First-principles data

formula  case  method  remark  segregation energy from a substitutional site in bulk Mo (negative if bound) [eV]
Ti at a Σ3(110) twist GB in bcc Mo  substitutional at the most compressed Mo site, one solute per 0.84 nm²  r2SCAN  this method missed its lab check  0.12